gaseous SiMe, name: methylsilicon; binary-encounter-Bethe (BEB) theory on G0W0 levels//ωB97X-D3(BJ) (remark: not checked against measurements); electron-impact ionization rate coefficient (Maxwellian electrons, kT = 2 eV) 8.2e-16 m³/s; electron-impact ionization rate coefficient (Maxwellian electrons, kT = 3 eV) 4.2e-15 m³/s; electron-impact ionization rate coefficient (Maxwellian electrons, kT = 5 eV) 1.8e-14 m³/s; electron-impact ionization rate coefficient (Maxwellian electrons, kT = 10 eV) 7.1e-14 m³/s
gaseous SiH(OEt)3, name: triethoxysilane; binary-encounter-Bethe (BEB) theory on G0W0 levels//ωB97X-D3(BJ) (remark: not checked against measurements); electron-impact ionization rate coefficient (Maxwellian electrons, kT = 2 eV) 3.5e-16 m³/s; electron-impact ionization rate coefficient (Maxwellian electrons, kT = 3 eV) 3.5e-15 m³/s; electron-impact ionization rate coefficient (Maxwellian electrons, kT = 5 eV) 2.7e-14 m³/s; electron-impact ionization rate coefficient (Maxwellian electrons, kT = 10 eV) 1.6e-13 m³/s
gaseous NbOBr3, name: tribromooxoniobium; binary-encounter-Bethe (BEB) theory on G0W0 levels//ωB97X-D3(BJ) (remark: not checked against measurements); electron-impact ionization rate coefficient (Maxwellian electrons, kT = 2 eV) 4e-16 m³/s; electron-impact ionization rate coefficient (Maxwellian electrons, kT = 3 eV) 3.8e-15 m³/s; electron-impact ionization rate coefficient (Maxwellian electrons, kT = 5 eV) 2.6e-14 m³/s; electron-impact ionization rate coefficient (Maxwellian electrons, kT = 10 eV) 1.3e-13 m³/s
gaseous CoCp(CO)(N2), name: carbonyl(cyclopentadienyl)(dinitrogen)cobalt; binary-encounter-Bethe (BEB) theory on G0W0 levels//ωB97X-D3(BJ) (remark: not checked against measurements; a ground state's spin is unsure); electron-impact ionization rate coefficient (Maxwellian electrons, kT = 2 eV) 9.9e-16 m³/s; electron-impact ionization rate coefficient (Maxwellian electrons, kT = 3 eV) 5.6e-15 m³/s; electron-impact ionization rate coefficient (Maxwellian electrons, kT = 5 eV) 3e-14 m³/s; electron-impact ionization rate coefficient (Maxwellian electrons, kT = 10 eV) 1.4e-13 m³/s